Computed values

r2SCAN+rVV10 gives the reaction Al(NMe2)2* + F* + HNMe2(g) → Al(NMe2)3* + HF(g) at a top Al atom (originally bonded to 3 O and 3 F) on fluorine-passivated α-Al2O3(0001) with 15.3 fluorine atoms per nm² (in-plane supercell area: 1.37 nm2) (remark: not checked against measurements; a state may be metastable; the last uptake includes an O atom's return to its site) a reaction energy of the ligand uptake step of 2.21 eV.
r2SCAN+rVV10 predicts that HCOOH adsorbed on α-quartz SiO2(0001) with 9.7 geminal silanols per nm² (coverage 0.70 per nm², intact) (remark: this method missed its lab check) has an adsorption energy (negative if bound) of -0.63 eV.
HSE06 on r2SCAN+rVV10 geometries gives polar orthorhombic (Pca21) Hf0.5Zr0.5O2 with Gd on 6.25% of the cation sites and compensating vacancies on 1.56% of the O sites ((111) film at 0% biaxial strain, one quasi-random Hf15Zr15Gd2O63 cell, uniform polarization reversal through the tetragonal structure) (remark: not checked against measurements) an energy barrier for polarization reversal of 50.1 meV per formula unit.
rev-vdW-DF2 predicts that SiH4 on (1×1)-H/Ru(0001), H at fcc sites (undissociated, 0.99 molecules/nm²) (remark: not checked against measurements) has an adsorption energy (negative if bound) of -0.19 eV.
TASK on r2SCAN geometries gives N-substituted SiGe (F-43m, 0.926% N occupancy on the Si site, 2.2×10²⁰ cm⁻³) (ordered alloy, neutral dopants in a periodic supercell, undoped r2SCAN lattice parameters, without SOC) (remark: not checked against measurements; other states lie between the host-like edges) a calculated dopant-induced band-gap change ΔEg between host-derived band edges of 0.030 eV.
r2SCAN+rVV10 with HSE06 band edges + a polaron self-interaction correction predicts that a K_B center in h-boron nitride (P6_3/mmc) (remark: such peaks were too low in GaN) has an Eem (radiative e⁻ capture, initial charge -1) of 1.19 eV.
RPBE ΔSCF on r2SCAN+rVV10 geometries predicts that an Al atom (bonded to C and 2 Cl, and to Ni of the surface) of intact adsorbed AlMeCl2 on clean (110) surface of NiAl (coverage 1.08 × 10¹⁴ cm⁻²) (remark: not checked against measurements) has a core-level Al 2p3/2 binding-energy shift (relative to Al bonded to C and 2 Cl in gaseous AlMeCl2, after adding the adsorbate-free surface's work function) of -3.44 eV.
r²SCAN gives an N atom (bonded to 6 Ta at 2.20 to 2.27 Å; 4.4 Å into the electrode from the electrode's outer plane) in a stack of TaN(001)/a-Al2O3/TaN(001) stack (remark: one small model of the interface; the stack has a lower, rebuilt form) a N Bader charge (ground state) of -1.84 e.
PBE0-D3(BJ)//ωB97X-D3(BJ) gives gaseous Rh(OH) (name: hydroxorhodium) (remark: not checked against measurements; a ground state's spin is unsure) an adiabatic ionization energy of 8.28 eV and an adiabatic electron affinity (AEA) of 0.99 eV.
PBEsol ΔSCF on r2SCAN+rVV10 geometries gives a surface Mo atom (bonded to 10 Mo, and to As of the adsorbate; 0.1 Å above the adsorbate-free surface's top heavy atom) beside intact adsorbed AsH3 on clean (110) surface of molybdenum (coverage 0.89 × 10¹⁴ cm⁻²) (remark: its lab check passed, but had no case like this; at best metastable, as a reacted form is lower) a Mo 3d5/2 binding energy (referenced to the Fermi level, calibrated to one measured line) of 227.60 eV and a Mo 3d5/2 core-level shift with respect to the substrate line of -0.30 eV.
ωB97X-D3(BJ) gives gaseous Fe(O2CH)⁺ (quintet, cation of: (formato)iron) a distance from central Fe to ligand O of 1.955 Å and an O–Fe–O valence angle of 68 degrees.
RPBE//rev-vdW-DF2 gives the reaction AlH(acac)* → Al(acac)* + H* on Co(0001) (acac: acetylacetonate) (remark: the top lies below the separated reactants or products) a forward activation barrier from the adsorbed reactant of -0.03 eV.
r²SCAN gives a Ru_Be center in wurtzite beryllia a nearest-neighbour Ru–O distance, charge state 0 of 2.00 Å, a Ru off-site displacement, q = 0 of 0.27 Å, a nearest-neighbour Ru–O distance, charge state -1 of 2.06 Å, a Ru off-site displacement, q = -1 of 0.04 Å, a nearest-neighbour Ru–O distance, charge state -2 of 2.00 Å and a Ru off-site displacement, q = -2 of 0.36 Å.
ωB97X-D3(BJ) predicts that gaseous InBr3(NHMe2)⁺ (doublet, in loosely held pieces, cation of: tribromo(dimethylamine)indium) has a shortest In–Br distance of 2.380 Å and an indium–nitrogen distance of 4.184 Å.
r2SCAN+rVV10 gives HBr adsorbed on monolayer MoS2 (freestanding) (undissociated, 0.72 molecules/nm²) a shortest Br-H···S hydrogen bond length, from adsorbate H to acceptor S of 2.45 Å and a maximum change in Br–H bond length upon adsorption of 0.010 Å.
ωB97M-V//ωB97X-D3(BJ) predicts that the gas-phase ion-pair dissociation e⁻ + MoF5 → MoF4⁺ + F⁻ + e⁻ (remark: not checked against measurements) has a 0 K thermochemical threshold energy of 10.18 eV.
r2SCAN+rVV10 predicts that pseudomorphic Pd on V(100) (1 monolayer) (remark: the slab's magnetism may be an artefact) has a work function (WF) of 4.58 eV, a nearest-neighbour distance between first-layer atoms and substrate V atoms of 2.60 Å, a QTAIM (Bader) charge per atom of the first layer of -0.67 e, an unsigned Hirshfeld spin moment per atom in the outermost layer of 0.00 μ_B and a d-band centre of the outermost atomic layer, referenced to the Fermi energy of -2.81 eV.
rev-vdW-DF2 gives HF on Al/Ir-terminated IrAl(110) a ZPE change on adsorption of 0.02 eV, a net Bader charge of the adsorbate of -0.16 e, a Δφ on adsorption at 1.02 nm² per adsorbate of 0.01 eV and an ω_max of the adsorbate (harmonic) of 2921 cm⁻¹.
r²SCAN gives Si-doped monoclinic ZrO2 (space group P21/c), 6.25% of cation sites, with the dopants filling adjacent cation planes one after another normal to the b axis of the polar phase (variable-cell relaxation to zero stress, Zr30Si2O64 supercell) (remark: not checked against measurements; the monoclinic phase is strongly distorted) a smallest pseudocubic lattice constant of 5.131 Å, a pseudocubic lattice parameter bpc, with apc ≤ bpc ≤ cpc of 5.150 Å and a longest pseudocubic lattice parameter of 5.373 Å.
r²SCAN predicts that an O atom (bonded to 1 In, 2 Ga and 1 Zn; 2.77 Å from the defect) at an O vacancy holding one H (charge -1; as H on metal; the missing O was bonded to 1 In, 1 Ga and 2 Zn; nearest metals Zn at 1.7 Å, Zn at 1.8 Å, Ga at 1.8 Å, In at 2.6 Å and Zn at 3.3 Å) in InGaZnO4 (amorphous, quench rate = 270 K/ps) (remark: such values missed their lab check; a learned potential made the glass; it may ionize in a larger cell; metals trap two of the electrons, and in HSE06 such forms are almost never as stable as charge +1) has a ¹⁷O quadrupolar coupling constant C_Q of -3.28 MHz and an electric field gradient asymmetry parameter of 0.48.
harmonic transition-state theory on optB88-vdW//rev-vdW-DF2 gives the elementary reaction Ta(CH3C(CH2)CH3)(CH3)3Cl* → Ta(CH3)3Cl* + CH3C(CH2)CH3* on the Al termination of Al3Ta(110) (remark: the same calculation in rev-vdW-DF2 missed its lab check on barriers) a log10(kf/s⁻¹) at 200 °C of 10.5, a log10(kf/s⁻¹) at 300 °C of 11.0, a log10(kf/s⁻¹) at 400 °C of 11.4 and a common logarithm of the rate constant of the back reaction in s⁻¹ per site, at 300 °C and unit coverages of -1.3.
r2SCAN-D4//PBE0-D3(BJ) predicts that the gas-phase reaction GeCp2 → GeCp + Cp (remark: not checked against measurements) has a bond dissociation enthalpy at 298 K of 258.2 kJ mol⁻¹.
HSE06 on r2SCAN geometries gives an O atom (bonded to 3 In; 2.54 Å from the defect) at an O vacancy holding one H (charge -1; as H on metal; the missing O was bonded to 2 In and 2 Ga; nearest metals Ga at 1.8 Å, Ga at 2.2 Å, In at 2.3 Å, In at 2.3 Å and Ga at 3.4 Å) in amorphous mixed oxide of indium, gallium and zinc in the atomic proportions 4:1:1 (remark: such values missed their lab check; a learned potential made the glass; the structure isn't a minimum in HSE06; it may ionize in a larger cell; metals trap two of the electrons, and in HSE06 such forms are almost never as stable as charge +1) a ¹⁷O quadrupolar coupling constant C_Q of 5.07 MHz.
r²SCAN gives an O atom (bonded to 1 In and 2 Ga; 2.67 Å from the defect) at an O vacancy holding one H (charge -1; as H on metal; the missing O was bonded to 1 In and 2 Ga; nearest metals Ga at 1.9 Å, Ga at 2.1 Å, In at 2.2 Å, In at 3.5 Å and Ga at 3.7 Å) in amorphous indium-gallium oxide (1:1 In:Ga) (remark: not checked against measurements; a learned potential made the glass; metals trap two of the electrons, and in HSE06 such forms are almost never as stable as charge +1; without the cell's charged background, about 0.2 eV higher per unit of positive charge; with the core hole its sign may differ) an initial-state chemical shift of the O 1s binding energy from its mean in the defect-free film of 0.07 eV and an initial-state O 1s core-level shift (CLS) from the same atom's binding energy in the pristine structure of 0.12 eV.
PBE0-D3(BJ) gives gaseous YF an Y-F bond length (central atom to ligand) of 1.920 Å, a q_IAO of the central Y of 0.48 e and a q_Bader(Y), central atom of 0.77 e.
r2SCAN+rVV10 gives wurtzite AlN with Y on 33.3% of the cation sites ((0001) film at 0% biaxial strain, one quasi-random Al32Y16N48 cell) (remark: not checked against measurements) a longitudinal acoustic velocity along c (open circuit) of 8.03 km s⁻¹.
r2SCAN+rVV10 predicts that layered hexagonal (held flat) AlN with Lu on 8.33% of the cation sites (clamped to the wurtzite phase's (0001) plane at +1% biaxial strain, one quasi-random Al44Lu4N48 cell) (remark: not checked against measurements) has a total energy difference with respect to the wurtzite-phase film of 328.3 meV per formula unit.
scalar-relativistic r2SCAN predicts that an isolated pair of neutral F and Cl atoms (lowest electronic state found) has an energy of the HOMO with the atoms 0.1 Å apart of -2.94 eV, an energy of the HOMO with the atoms 0.125 Å apart of -2.03 eV, an energy of the HOMO with the atoms 0.15 Å apart of -1.64 eV, an energy of the HOMO with the atoms 0.2 Å apart of -1.71 eV, an energy of the HOMO with the atoms 0.25 Å apart of -2.13 eV and an energy of the HOMO with the atoms 0.3 Å apart of -2.48 eV.
r2SCAN+rVV10 gives Si0.5Ge0.5(100)-(2×1), with one H on each dimer atom, after adsorbing 1.6 HCl per nm² (1.23 nm² cell) (remark: a rebuilt layer, which a real surface needn't reach; one random arrangement of the alloy; this method missed its lab check on level shifts) a vacuum level shift relative to the unmodified surface, referenced to the electrostatic potential deep in the slab of 0.36 eV.
r2SCAN-D4//ωB97X-D3(BJ) predicts that the gas-phase dissociative electron attachment e⁻ + Mo(CO)5(PF3) → Mo(CO)4(PF3)⁻ + CO (remark: not checked against measurements) has a 0 K thermochemical threshold energy of -0.49 eV.
LAK on r2SCAN geometries gives 4H-SiC:In (P63mc, [In] = 1.0×10²¹ cm⁻³, 2.08% of Si sites) (neutral dopants periodically arranged on hexagonal sites (4 C neighbors, symmetry 3m), undoped lattice constants from r2SCAN, SOC omitted) (remark: not checked against measurements; another form is close in energy, and other methods may prefer it) a total magnetic moment per dopant of 0.23 μ_B, a magnetisation projected onto the In atom of 0.01 μ_B and a magnetic moment on the ligands of In of 0.06 μ_B.
r2SCAN+rVV10 gives a wurtzite-phase AlN(0001) layer between two palladium (110) contacts held at the same potential (8 cation layers, fcc palladium pseudomorphic to the film, single ferroelectric domain, abrupt junctions) (remark: not checked against measurements) a fraction of the bulk out-of-plane polarization retained at the center of the film of 98 %.